Within MN15-L, Ga substituting for B (site 1 of 3) in BaYB12 in P4/mmm (1 in 24) is found to have a density of states within about 0.4 eV of the Fermi level of 0.074 states/eV per atom.

The neutral aluminum vacancy (VAl) (8-fold site) in Y2Pt4NiAl3 in #115 (30-atom cell) was studied in r2SCAN+SOC, where its density of states within about 0.4 eV of the Fermi level equals 0.530 states/eV per atom.

W5Ta3Mo in #44 was studied in DFT-PBEsol, where its density of states within about 0.4 eV of the Fermi level equals 0.472 states/eV per atom and its energy of mixing from W5Mo4 and W5Ta4 in the I4/mmm structure equals -37.30 meV/atom.

Within DFT-PBEsol, a neutral Cu-on-Al antisite (next to 7 Al, 3 Cu and 2 Mo) in TaMoCuAl8 in Cm (33-atom cell) (remark: doubtful: the average over energy may be far from the value at the Fermi level itself, and can even change the other way) is found to have a density of states within about 0.4 eV of the Fermi level of 0.275 states/eV per atom.

Arsenic-site silicon (SiAs) (site 1 of 4) in In5AlN2As4 in #156 (1 in 12) was studied in DFT-HSE06, where its density of states within about 0.4 eV of the Fermi level equals 0.096 states/eV per atom.

Zinc-site aluminum (AlZn) (6-fold site) in SrZn2 in #194 (1 in 24) was studied in DFT-r2SCAN, where its density of states within about 0.4 eV of the Fermi level equals 0.463 states/eV per atom.

Molybdenum-site indium (InMo) (site 2 of 2) in ZrMo3S8 in #187 (1 in 9) was studied in HISS, where its density of states within about 0.4 eV of the Fermi level equals 0.143 states/eV per atom.

Within MS-B86bl, Mg3IrZn8 in #156 is found to have a density of states within about 0.4 eV of the Fermi level of 0.266 states/eV per atom.

Within DFT-r2SCAN, Y5Ni2Te in Fmmm is found to have a density of states within about 0.4 eV of the Fermi level of 0.884 states/eV per atom.

The neutral titanium vacancy (VTi) (site 3 of 3) in Ti5C3P2 in #166 (40-atom cell) was studied in DFT-r2SCAN, where its density of states within about 0.4 eV of the Fermi level equals 0.394 states/eV per atom.

Within DFT-HSE06, a neutral titanium-on-copper antisite (TiCu) (site 2 of 2) in TiCu6Al6 in #12 (26-atom cell) is found to have a density of states within about 0.4 eV of the Fermi level of 0.286 states/eV per atom.

Vanadium-site hafnium (Hf_{V}) in VFe4Au in #216 (1 in 4) was studied in DFT-r2SCAN (remark: doubtful), where its density of states within about 0.4 eV of the Fermi level equals 0.598 states/eV per atom, its spin polarisation near the Fermi level equals -49.10 %, its net spin moment of the cell equals 31.69 μB and its largest spin moment on one atom equals 2.666 μB.

The neutral selenium vacancy (VSe) in Y4SiSeS2 in #10 (32-atom cell) was studied in DFT-r2SCAN, where its density of states within about 0.4 eV of the Fermi level equals 0.336 states/eV per atom.

Within DFT (LDA), bismuth-site germanium (GeBi) in Ca5Bi3 in #193 (1 in 12) is found to have a density of states within about 0.4 eV of the Fermi level of 0.322 states/eV per atom.

Within DFT-HSE06, PtAu in #129 is found to have a density of states within about 0.4 eV of the Fermi level of 0.546 states/eV per atom.

Within optPBE-vdW, the neutral aluminum vacancy (VAl) in Sc4Cu2GaAl in #166 (32-atom cell) is found to have a density of states within about 0.4 eV of the Fermi level of 0.907 states/eV per atom.

Zr2Ti2As4Te3Se in #5 was studied in DFT-PBEsol, where its density of states within about 0.4 eV of the Fermi level equals 0.208 states/eV per atom and its energy of mixing from ZrTiAs2Te2 and ZrTiAs2Se2 in the Imm2 structure equals 15.38 meV/atom.

BaPdAuGe2 in #67 was studied in DFT-PBEsol, where its density of states within about 0.4 eV of the Fermi level equals 0.508 states/eV per atom.

Within DFT-PBEsol, nitrogen-site hydrogen (HN) in anti-NiAs-type NbN (1 in 18) is found to have a density of states within about 0.4 eV of the Fermi level of 0.302 states/eV per atom.

Within BEEF-vdW, magnesium at a substitutional site (MgSn) in α-Sn (1 in 32) (remark: doubtful) is found to have a density of states within about 0.4 eV of the Fermi level of 0.303 states/eV per atom.

Within DFT-PBEsol, ZnBi2O6 in #162 is found to have a density of states within about 0.4 eV of the Fermi level of 0.411 states/eV per atom.

Within HISS, Pd2F5 in #2 (remark: doubtful: the result may owe much to the strain of another method's geometry) is found to have a density of states within about 0.4 eV of the Fermi level of 0.242 states/eV per atom.

Ba3LaTi4O12 in #123 was studied in DFT-PBEsol, where its density of states within about 0.4 eV of the Fermi level equals 0.187 states/eV per atom.

Within DFT-PBEsol, zinc-site gallium (GaZn) in Ta2MoZn in #123 (1 in 8) is found to have a density of states within about 0.4 eV of the Fermi level of 0.481 states/eV per atom.

A neutral Mo vacancy (next to 2 Cr, 8 Ir and 2 Mo) in Mo2CrIr5 in Amm2 (32-atom cell) was studied in DFT-PBEsol, where its density of states within about 0.4 eV of the Fermi level equals 0.762 states/eV per atom.

Within r2SCAN+SOC, the neutral gold vacancy (VAu) (next to 3 Ca, 1 Ga and 5 Mg) in Ca2Mg3Au2Ga in #8 (48-atom cell) is found to have a density of states within about 0.4 eV of the Fermi level of 0.458 states/eV per atom.

A neutral hydrogen interstitial (H_{i}) in Hf4ZnN2 in #11 (28-atom cell) was studied in DFT-PBEsol, where its density of states within about 0.4 eV of the Fermi level equals 0.312 states/eV per atom.

Within r2SCAN+rVV10, a neutral scandium-on-zirconium antisite (ScZr) in ScZr2InN in #123 (30-atom cell) is found to have a density of states within about 0.4 eV of the Fermi level of 0.592 states/eV per atom.

Within revTPSS, HfCr2 in #227 is found to have a density of states within about 0.4 eV of the Fermi level of 0.718 states/eV per atom.

A neutral magnesium-on-copper antisite (MgCu) in Mg3Y2Cu in #166 (24-atom cell) was studied in DFT-HSE06, where its density of states within about 0.4 eV of the Fermi level equals 0.686 states/eV per atom.

Mn4Co2SiGe in #115 was studied in DFT-PBEsol, where its density of states within about 0.4 eV of the Fermi level equals 0.746 states/eV per atom, its spin polarisation near the Fermi level equals 66.07 % and its largest spin moment on one atom equals 2.677 μB.

The neutral gold vacancy (VAu) (site 7 of 7) in SrPtAu11 in #2 (26-atom cell) was studied in r2SCAN+SOC, where its density of states within about 0.4 eV of the Fermi level equals 0.279 states/eV per atom.